First-principles data

trigonal Yb2O2Te [P-3m1], at 3 GPa by GGA-PBEsol → volume 17 A^3/atom